First-principles data

Compound, Symmetry, Case, Functional, Calculated smallest direct gap [eV]
CsMgBr3, "P6_3/mmc, No. 194", "(10-10) surface, t_film = 6.5 Å", PBEsol, 4.319
LiBaGaP2, "C2/m, No. 12", "(100) surface, t_film = 10.8 Å", r²SCAN, 0.804
KNaPdSe2, "Cmc2_1, No. 36", "(110) surface, t_film = 10.7 Å", HISS, 0.331
MgSO4, "I-4, No. 82", -, HSE06, 7.417